Computed values

Calculations on a two-atom system of uncharged Al and Ar in free space (lowest-lying state found, unrestricted orbitals) with scalar-relativistic r2SCAN yield a net number of unpaired electrons at 1.5 Å of 1, a net number of unpaired electrons at 1.6 Å of 1, a net number of unpaired electrons at 1.8 Å of 1, a net number of unpaired electrons at 2 Å of 1, a net number of unpaired electrons at 2.2 Å of 1 and a net number of unpaired electrons at 2.4 Å of 1.

Calculations on a two-atom system of uncharged Mg and K in free space (lowest-lying state found, unrestricted orbitals) with scalar-relativistic r2SCAN yield a net number of unpaired electrons at 2.6 Å of 1, a net number of unpaired electrons at 2.8 Å of 1, a net number of unpaired electrons at 3 Å of 1, a net number of unpaired electrons at 3.25 Å of 1 and a net number of unpaired electrons at 3.5 Å of 1.

With scalar-relativistic r2SCAN, we obtain for a two-atom system of uncharged V and Cu in free space (lowest-lying state found, unrestricted orbitals) a net number of unpaired electrons at 0.2 Å of 4, a net number of unpaired electrons at 0.25 Å of 4, a net number of unpaired electrons at 0.3 Å of 4, a net number of unpaired electrons at 0.35 Å of 2, a net number of unpaired electrons at 0.4 Å of 2 and a net number of unpaired electrons at 0.45 Å of 0.00.

Calculations on an isolated pair of neutral Kr and Cd atoms (lowest electronic state found, spin-unrestricted) with scalar-relativistic MP2 (remark: unlike r2SCAN's) yield a net number of unpaired electrons at 0.6 Å of 0.00 and a net number of unpaired electrons at 0.7 Å of 0.00.